DFT results

the reactant complex of the gas-phase oxidative addition Ru(PhEt) + HCl → RuH(PhEt)Cl, triplet; PhEt: ethylbenzene by PBE0-D3(BJ)//ωB97X-D3(BJ) (ωB97X-V for some structures) (remark: not checked against measurements) → enthalpy minus the summed enthalpies of the isolated reactants, all at 298 K -46.9 kJ mol⁻¹
the reactant complex of the gas-phase reaction SiCl(CH3)3 + Si(O)(OSiH3)3 → SiCl(CH2)(CH3)2 + Si(OH)(OSiH3)3, doublet; second reactant: a molecular model of a non-bridging oxygen, which is an Si-O radical; surface modeled: silica by PW6B95-D3(BJ)//ωB97X-D3(BJ) (remark: not checked against measurements) → enthalpy minus the summed enthalpies of the isolated reactants, all at 298 K -33.4 kJ mol⁻¹
pre-reaction complex for MoO2Br2 + Si(OH)(CH3)(OSiH3)2 → MoO(OSi(CH3)(OSiH3)2)(OH)Br2 in the gas phase, singlet; second reactant: a molecular model of a silanol beside a methyl; surface modeled: a low-k organosilicate by PW6B95-D3(BJ)//ωB97X-D3(BJ) (remark: not checked against measurements) → enthalpy minus the summed enthalpies of the isolated reactants, all at 298 K -50.1 kJ mol⁻¹
reactant complex of the gas-phase reaction Ti(N(CH3)2)4 + C6H5OH → Ti(OC6H5)(N(CH3)2)3 + HN(CH3)2, singlet; second reactant: a molecular model of a phenolic hydroxyl; surface modeled: an oxidised carbon mask, or a resist by PBE0-D3(BJ)//ωB97X-D3(BJ) (remark: not checked against measurements) → enthalpy minus the summed enthalpies of the isolated reactants, all at 298 K -39.9 kJ mol⁻¹
reactant complex of the gas-phase abstraction Al(CH3CH(CH3)O)(CH3)2 + CH3 → Al(CH3C(CH3)O)(CH3)2 + CH4, doublet by PBE0-D3(BJ)//ωB97X-D3(BJ) (remark: not checked against measurements) → enthalpy minus the summed enthalpies of the isolated reactants, all at 298 K -27.4 kJ mol⁻¹
product complex of the gas-phase silylation WH2Cp2 + SiH4 → WH2(SiH3)Cp + CpH, singlet by PW6B95-D3(BJ)//ωB97X-D3(BJ) (remark: not checked against measurements; strong spin-orbit coupling is left out) → enthalpy minus the summed enthalpies of the isolated reactants, all at 298 K -4.9 kJ mol⁻¹
reactant complex of the gas-phase oxygen transfer CuCl + N2O → CuOCl + N2, singlet by ωB97M-V//ωB97X-D3(BJ) (remark: not checked against measurements) → enthalpy minus the summed enthalpies of the isolated reactants, all at 298 K -85.0 kJ mol⁻¹
the product complex of the gas-phase ligand exchange BCl3 + Al(CH3)3 → BCl2CH3 + Al(CH3)2Cl, singlet by r2SCAN-D4//ωB97X-D3(BJ) (remark: not checked against measurements) → enthalpy minus the summed enthalpies of the isolated reactants, all at 298 K -156.2 kJ mol⁻¹
reactant complex of the gas-phase reaction Si(CH3)2(N(CH3)2)2 + Si(OH)(CH3)(OSiH3)2 → Si(CH3)(OSiH3)2(OSi(CH3)2(N(CH3)2)) + HN(CH3)2, singlet; second reactant: a molecular model of a silanol beside a methyl; surface modeled: a low-k organosilicate by ωB97M-V//ωB97X-D3(BJ) (remark: not checked against measurements) → enthalpy minus the summed enthalpies of the isolated reactants, all at 298 K -48.2 kJ mol⁻¹
product complex of the gas-phase reaction Hf(CH3O)(MeCp)2(CH3) + HOSiH2OSiH2OH → Hf(OSiH2OSiH2OH)(MeCp)2(CH3) + CH3OH, singlet; second reactant: a molecular model of a pair of neighbouring silanols; surface modeled: silica by PBE0-D3(BJ)//ωB97X-D3(BJ) (remark: not checked against measurements) → enthalpy minus the summed enthalpies of the isolated reactants, all at 298 K -85.7 kJ mol⁻¹
the reactant complex of the gas-phase ligand exchange Rh(acac)(cod) + BH3 → RhH(cod) + BH2OC(CH3)(CHC(CH3)(O)), singlet; acac: acetylacetonate, cod: 1,5-cyclooctadiene by PBE0-D3(BJ)//ωB97X-D3(BJ) (remark: not checked against measurements) → enthalpy minus the summed enthalpies of the isolated reactants, all at 298 K -80.3 kJ mol⁻¹
product complex of the gas-phase reaction WF6 + Si(OH)(NH2)3 → W(OSi(NH2)3)F5 + HF, singlet; second reactant: a molecular model of a silanol on nitride; surface modeled: silicon nitride by PW6B95-D3(BJ)//ωB97X-D3(BJ) (remark: not checked against measurements) → enthalpy minus the summed enthalpies of the isolated reactants, all at 298 K -73.2 kJ mol⁻¹